Computed values

According to transition-state theory on r2SCAN+rVV10 (no better than guessing on published processes), the initial uptake of bis(ethylcyclopentadienyl)ruthenium after the inhibitor acetylacetone (enol) (100 Pa; a layer with a one-molecule gap in each cell wherever it stays) on wurtzite CoO(0001) with 5.7 bridging OH per nm² (a model of cobalt's native oxide) versus methylated amorphous SiO2 (a model of SiOCH), with 2.8 Si-CH3 and 1.4 OH per nm² (precursor at 10 Pa) (remark: this method missed its lab check on sticking probabilities; first steps on ideal surfaces, not a film's selectivity; one patch of a glass that a learned potential made; the limits are for a further step that takes 1 s or no time; the slab may have a lower form; this approach missed its lab check on selectivity; uptake on SiOCH may be too high; uptake on oxidised Co is rough) has a lower limit of log10 of the uptake rate on oxidised Co over that on SiOCH (150 °C) of 4.4 and a upper limit of log10 of the uptake rate on oxidised Co over that on SiOCH (150 °C) of 8.3.